## Pb₂S₂SeSn (010) (Cm, no. 8), 4.3 Å thin film
r²SCAN results
conduction band minimum below the vacuum level: 3.16 eV

## RbGeCl3 (P21/m)
PET-MAD-S 1.6 (machine-learned potential) results
ΔEf: -1.52 eV per atom

## Cs3P2Cl9 (P-3m1)
r²SCAN results
harmonic mean of the directional hole effective masses: 0.958 m₀

## B₄ScTa (Pmmm, no. 47), Nb-on-Sc substitution, 1-in-4 replacement
GGA-PBEsol results
unit-cell edge length a: 3.083 angstrom
unit-cell parameter b: 3.339 angstrom
length of lattice vector c: 5.353 angstrom
mean dopant–neighbour distance over the 12 closest atoms: 2.446 angstrom
ΔV_atom/V_atom: -0.678 %

## GaInO₆Sc₂ (R3, no. 146)
r²SCAN results
ω_max(Γ) of the simulation cell: 649.7 cm⁻¹
E_mix (ref. ScInO₃ and ScGaO₃, both R3c): 12.29 meV atom⁻¹

## Pb₂SSe (112̄0) (R3̄m, no. 166), 8.6 Å thin film
DFT-LDA results
remark: doubtful: it includes the strain energy of another functional's geometry
specific surface energy: 0.52 J/m2

## RuCoNi (P21/m), (010) surface, 5.1 Å film
MACE-MPA-0 (machine-learned potential) results
specific surface energy: 2.48 J/m2

## HfZr₃ (0001) (P6₃/mmc, no. 194), 10.2 Å thin film
revPBE results
WF: 4.14 eV

## Cu₃Se₂ (100) (P4̄2₁m, no. 113), 6.2 Å thin film
GGA-PBE results
WF: 5.21 eV

## AsBeNa (112̄0) (P6₃/mmc, no. 194), 7.6 Å thin film
GGA-PBEsol results
specific surface energy: 0.93 J/m2

## Zn2SeTe (P-4m2)
Stillinger-Weber (force field) results
volume: 25.6 Å³/atom

## selenium (Se) (P3₁21, no. 152), neutral vacancy, supercell of 27 atoms
PBE+D3(BJ) results
remark: doubtful: the moment doesn't fit the electron count, so bands are partly filled on this k-mesh
total spin moment per cell: 0.523 Bohr magnetons
highest spin magnetic moment among all atomic sites: 0.071 Bohr magnetons